Calculated properties

the perovskite phase of SrTiO3 ((110) film clamped to the lattice of SrNbO3, space group Cc, pseudocubic axes a ≤ b) was studied in DFT-PBEsol (remark: not checked against measurements), where its a-axis lattice constant equals 3.921 Å, its unit-cell edge length b equals 3.921 Å, its unit-cell dimension c equals 4.009 Å, its volume per f.u. equals 61.56 Å3, its average bond angle at the anions bridging octahedra equals 168.2 deg and its max(abs(α − 90°), abs(β − 90°), abs(γ − 90°)) equals 2.6 deg.
Within DFT-r2SCAN, an O atom (bonded to 3 Ga; 2.64 Å from the defect) at interstitial H (charge +1; as a hydroxyl; nearest metals Ga at 2.3 Å, Zn at 2.4 Å, Zn at 2.7 Å, Zn at 2.7 Å and Ga at 3.2 Å) in amorphous multicomponent oxide with In, Ga and Zn cations in a mole ratio of 1:3:2 (remark: such values missed their lab check; a learned potential made the glass) is found to have a NQCC C_Q for ¹⁷O of 5.90 MHz and an electric field gradient asymmetry parameter of 0.60.
The reaction [C5H7O2]* + Ru(EtCp)2 → EtCp* + [C5H7O2]Ru(EtCp) (Ru(EtCp)2 = bis(ethylcyclopentadienyl)ruthenium) at a full inhibitor layer of acetylacetone (enol) (bound by Hacac + NH2* → C5H7O2* + NH3; 3.4 per nm²) on non-crystalline Si3N4 with 4.3 surface NH2 and 4.3 surface NH per square nanometer (surface cell area 1.16 nm², p = 10 Pa) was studied in transition-state theory on HSE06-D3(BJ)//r²SCAN+rVV10 (remark: not checked against measurements; from a constrained structure, not a true saddle; its edge-sharing tetrahedra may be unusually reactive; one patch of a glass that a learned potential made; the final products' energy is unknown; the slab has a lower form; with estimated vibrations), where its log₁₀ of the net reaction rate per surface site (s⁻¹) at 150 °C, side reactions ignored equals -91.2, its log₁₀ of the net reaction rate per surface site (s⁻¹) at 250 °C, side reactions ignored equals -74.0 and its log₁₀ of the net reaction rate per surface site (s⁻¹) at 350 °C, side reactions ignored equals -62.4.
Within a collision-limit estimate on ωB97M(2)//PBE0-D3(BJ), the gas-phase reaction Fe(CO)4(py) → Fe(CO)3(py) + CO (py: pyridine) (remark: not checked against measurements; far from the other functionals; a ground state's spin is unsure) is found to have a log10 of an upper bound on the high-pressure rate constant in s⁻¹ at 200 °C of -3.8, a log10 of an upper bound on the high-pressure rate constant in s⁻¹ at 300 °C of 0.3 and a log10 of an upper bound on the high-pressure rate constant in s⁻¹ at 400 °C of 3.2.
Hf(OEt)4 adsorbed on amorphous SiO2 with 4.1 F per nm² (coverage 0.69 per nm², intact) was studied in r²SCAN+rVV10 (remark: one small patch, and a learned potential made the glass; the surface is metastable, as it has a lower form), where its sum of the net atomic Bader charges over the adsorbate equals 0.03 e and its adsorption-induced change in vacuum level, ΔE_vac equals -0.94 eV.
A nearest-neighbor F_{O}–v_{O} pair in β-gallium(III) oxide (C2/m) (most stable configuration of each charge state) was studied in DFT-HSE06 (remark: the pair may not be bound; its two charges lie on unlike sites or axes; not checked against measurements), where its trap level Et − Ev (1+/3+) equals 2.27 eV, its dε(+3/+1)/dP, referenced to the VBM equals -21 meV/GPa and its d[EC − ε(+3/+1)]/dP equals 67 meV/GPa.
Within RPBE on rescaled rev-vdW-DF2 geometries, S_Al in RuAl(100) (Al termination, depth 5.8 Å) (remark: the same calculation in rev-vdW-DF2 missed its lab check on pure metals) is found to have an incorporation energy of S in place of Al (vs. gaseous H2S less H2 for S, crystalline Al for the removed atom) of 2.00 eV.
Within HSE06 + Boltzmann transport with a constant mean free path, auricupride (AuCu3) (r²SCAN geometry) (remark: not checked against measurements) is found to have a three-axis average of the transverse orbital MR at a field-mean free path product of 100 T nm of 2.2 %, a three-axis average of the transverse orbital MR at a field-mean free path product of 1000 T nm of 44 %, a longitudinal Lorentz-force magnetoresistance Δρ/ρ0 (three-axis mean, B × mean free path = 100 T nm) of 0.47 % and a longitudinal Lorentz-force magnetoresistance Δρ/ρ0 (three-axis mean, B × mean free path = 1000 T nm) of 9.4 %.
A nearest-neighbor Al_{Sn}–Ta_{Sn} pair in rutile tin dioxide (P4_2/mnm) (charge 0, atom: Ta with 6 O at 1.95 to 2.07 Å, part of the defect) was studied in DFT-r2SCAN, where its Ta Bader charge q (ground state) equals 2.97 e.
the gas-phase protolysis Ir(acac)(CO)2 + HCOOH → Ir(HCOO)(CO)2 + Hacac (Hacac: acetylacetone (enol), acac: acetylacetonate) was studied in ωB97X-D3(BJ), where its reaction entropy ΔSr (298 K, 1 bar) equals 14.0 J/(mol K) and its ΔZPE_rxn equals -0.2 kJ mol⁻¹.
the aqueous cleavage of the Ge-Ge bond of GeHF2-GeH3 (a cluster model of germanium) by F⁻ (3 further explicit waters, etchant at 1 mol/L, associative path) was studied in ωB97M-V/C-PCM//B3LYP-D4 (remark: this method missed its lab check; the change with temperature is unreliable; B3LYP-D4 and ωB97M-V disagree, so the saddle may be misplaced; ωB97M-V's barriers for Ge and SiGe are far above those from measured etch rates), where its log10 of the pseudo-first-order Eyring rate constant per bond in s⁻¹ at 80 °C and 1 mol/L etchant equals -4.4.
the gas-phase reaction BCl2(NiPr2) → BCl2(NHiPr) + propene was studied in r²SCAN-D4//PBE0-D3(BJ) (remark: not checked against measurements), where its molar enthalpy of reaction, Δ_rH_m, at 298 K equals 54.2 kJ mol⁻¹.
Within r²SCAN + SOC, CaCu5-type SrCu5 (P6/mmm) (r2SCAN structure) is found to have an a-axis ρ₀λ figure of merit in the constant-mean-free-path approximation of 14.3 ×10⁻¹⁶ Ω m², a ρλ along the c axis at constant λ of 7.20 ×10⁻¹⁶ Ω m² and a resistivity × mean free path (constant MFP, based on direction-averaged conductivity) of 10.8 ×10⁻¹⁶ Ω m².
the gas-phase reaction PH2(tBu) → PH3 + Me2C=CH2 was studied in transition-state theory on CCSD(T)//PBE0-D3(BJ) (remark: not checked against measurements), where its log10 of the first-order rate coefficient at the high-pressure limit, in s⁻¹, at 200 °C equals -16.5, its log10 of the first-order rate coefficient at the high-pressure limit, in s⁻¹, at 300 °C equals -11.2 and its log10 of the first-order rate coefficient at the high-pressure limit, in s⁻¹, at 400 °C equals -7.4.
Within r²SCAN-D4//ωB97X-D3(BJ), the gas-phase dissociative electron attachment e⁻ + Hf(NH2)3(NMe2) → Hf(NH2)3 + NMe2⁻ (remark: not checked against measurements) is found to have a 0 K thermochemical limit for the reaction of 3.38 eV.
The reaction O-H* + Zr(NMe2)4 → O-Zr(NMe2)3* + HNMe2 (first ligand exchange) on monoclinic ZrO2(001) with a bridging hydroxyl coverage of 7.5 OH/nm² (1.07 nm² surface cell) was studied in RPBE//r²SCAN+rVV10 (remark: not checked against measurements; other bonds change too), where its energy of reaction between isolated reactants and isolated products equals -0.73 eV and its reaction energy to the adsorbed product state, referenced to the separated reactants, before desorption equals -0.26 eV.
Within rev-vdW-DF2, the band of the O-H stretch of hydrogen-bonded OH bonded to two Hf (2 modes per cell) at the reacting site before the step O-H* + SiMe3(NMe2) → O-SiMe3* + HNMe2 on hydroxyl-terminated monoclinic HfO2(-111) with 2.3 terminal and 2.3 bridged OH per nm² (cell area 1.3 nm²) is found to have a mean internuclear distance r of the bonds taking part in the stretch of 1.012 Å.
Within DFT-PBEsol, polar o-ZrO2 with 6.25% of the cations replaced by Y and 1.56% of the O sites left vacant as compensation ((001) layer under equibiaxial strain of +2%, one Zr30Y2O63 special quasi-random cell, domain-wall-free switching with interchange of spacer and polar sublayers) (remark: not checked against measurements; the band's highest image may be no saddle) is found to have an energy barrier to polarisation reversal, ΔEb of 12.8 meV per formula unit.
A free-standing 0.21 nm thick (110) film of RhAl (Pm-3m) (1 atomic layer) was studied in DFT-r2SCAN (remark: magnetic here, unlike the bulk, perhaps spuriously), where its N(EF) equals 0.826 states/(eV atom).
Within RPBE on rescaled PBEsol geometries, the B step (close-packed, with a triangular microfacet) on the (111) surface of Pb (Fm-3m) (unreconstructed, one layer high, from the vicinal (332) surface with terraces 16.1 Å wide) (remark: rough, as it depends on the slab's thickness; such dipoles came out smaller than the few measured ones) is found to have a dipole moment per step-edge period μ_step (positive for a work function decrease) of 0.004 D.
The band of the O-H stretch of hydrogen-bonded OH2 bonded to Al (the 2nd highest in wavenumber of 6 such; one mode per cell) on AlN(0001), with OH on three in four of the top Al atoms and H2O on the rest (1.0 nm² cell) was studied in r²SCAN+rVV10 (remark: the slab has an unscreened polarization field; noisy force constants), where its harmonic frequency equals 3060 cm-1 and its ν̃_harm with H replaced by ²H equals 2233 cm-1.
The reaction RuO4 → RuO3* + O* at a full inhibitor layer of pivalic acid (bound by tBuCOOH → C5H9O2* + ½ H2; 3.9 per nm²) on clean (100)-oriented TiN surface (surface cell area 1.78 nm², p = 10 Pa) was studied in transition-state theory on rev-vdW-DF2//r²SCAN+rVV10 (remark: not checked against measurements; each molecule is taken to wait as the bound ion; from a constrained structure, not a true saddle; its electronic state is in doubt; the adsorbed precursor is ionized, so this holds only at about one per cell; the reference layer relaxed to a lower form; the top may be a constrained point on the way into the layer; with estimated vibrations), where its activation energy for reaction out of the adsorbed state from the Arrhenius equation at 250 °C equals 1.63 eV and its log10 of the forward rate constant from the adsorbed state (s⁻¹) at 250 °C equals -3.7.
Pca21-phase Hf0.5Zr0.5O2 doped with 6.25% La and 3.12% Ti (cation-site basis) and containing 1.56% compensating O vacancies (O-site basis) (zero stress, one Zr15Hf14La2TiO63 special quasirandom structure (SQS)) was studied in r²SCAN+rVV10 (remark: not checked against measurements), where its a-axis lattice constant equals 5.271 Å, its cell parameter b equals 5.063 Å and its cell length c equals 5.102 Å.
Within r²SCAN ΔSCF, a Ga atom (with a share of the trapped electrons; neighbours O at 1.92, 1.92 and 1.97 Å; nearest metal Zn at 2.57 Å; 1.65 Å from the defect) at an O vacancy (charge 0; the missing O was bonded to 1 Ga and 3 Zn; nearest metals Zn at 1.5 Å, Ga at 1.7 Å, Zn at 2.0 Å, Zn at 3.1 Å and Zn at 3.2 Å) in amorphous GaZnO_x (Ga/Zn = 1/2) (remark: not checked against measurements; a learned potential made the glass) is found to have a Ga 2p chemical shift in binding energy, referenced to the average of all Ga sites in the defect-free film of -0.47 eV.